First-principles data

formula; case; method; remark; Maxwellian electron-impact ionization rate coefficient at Te = 2 eV [m³/s]; Maxwellian electron-impact ionization rate coefficient at Te = 3 eV [m³/s]; Maxwellian electron-impact ionization rate coefficient at Te = 5 eV [m³/s]; Maxwellian electron-impact ionization rate coefficient at Te = 10 eV [m³/s]
gaseous SnMe(NMe2)2; name: bis(dimethylamido)(methyl)tin; binary-encounter-Bethe (BEB) theory on G0W0 levels//ωB97X-D3(BJ); not checked against measurements; 1.4e-15; 8.1e-15; 4.2e-14; 2e-13
gaseous TaH; name: tantalum monohydride; binary-encounter-Bethe (BEB) theory on G0W0 levels//ωB97X-D3(BJ); "not checked against measurements; a ground state's spin is unsure"; 1.6e-15; 7.4e-15; 2.9e-14; 9.4e-14
gaseous CrO2; name: chromium dioxide; binary-encounter-Bethe (BEB) theory on Hartree-Fock orbitals with an ωB97M-V threshold; "not checked against measurements; its ionization threshold is unsure"; 7.9e-17; 7.5e-16; 5.6e-15; 3.3e-14
gaseous Ti(CF3)4; name: tetrakis(trifluoromethyl)titanium; binary-encounter-Bethe (BEB) theory on G0W0 levels//ωB97X-D3(BJ); not checked against measurements; 9e-17; 1.2e-15; 1.2e-14; 9.2e-14
gaseous NbF5(SMe2); name: (dimethyl sulfide)pentafluoroniobium; binary-encounter-Bethe (BEB) theory on G0W0 levels//ωB97X-D3(BJ); not checked against measurements; 1.5e-16; 1.7e-15; 1.5e-14; 9.9e-14
gaseous MoHF4; name: tetrafluorohydridomolybdenum; binary-encounter-Bethe (BEB) theory on G0W0 levels//ωB97X-D3(BJ); not checked against measurements; 5.2e-17; 6.3e-16; 6e-15; 4.3e-14
gaseous SnH3Me; name: trihydrido(methyl)tin; binary-encounter-Bethe (BEB) theory on G0W0 levels//ωB97X-D3(BJ); not checked against measurements; 2.1e-16; 1.9e-15; 1.3e-14; 6.7e-14
gaseous SiF3(NH3); name: amminetrifluorosilicon; binary-encounter-Bethe (BEB) theory on G0W0 levels//ωB97X-D3(BJ); not checked against measurements; 1.8e-16; 1.3e-15; 8.3e-15; 4.9e-14
gaseous Ir(MeCp)2; name: bis(methylcyclopentadienyl)iridium; binary-encounter-Bethe (BEB) theory on G0W0 levels//ωB97X-D3(BJ); not checked against measurements; 4.8e-15; 2e-14; 8.4e-14; 3.4e-13
gaseous CuCl(PF3); name: chloro(trifluorophosphine)copper; binary-encounter-Bethe (BEB) theory on G0W0 levels//ωB97X-D3(BJ); not checked against measurements; 2.4e-16; 1.9e-15; 1.3e-14; 6.9e-14
gaseous RuCl2Br2; name: dibromodichlororuthenium; binary-encounter-Bethe (BEB) theory on G0W0 levels//ωB97X-D3(BJ); not checked against measurements; 5.7e-16; 4.8e-15; 3.1e-14; 1.6e-13
gaseous YCl2(NEt2); name: dichloro(diethylamido)yttrium; binary-encounter-Bethe (BEB) theory on G0W0 levels//ωB97X-D3(BJ); not checked against measurements; 7.7e-16; 5.9e-15; 3.7e-14; 1.9e-13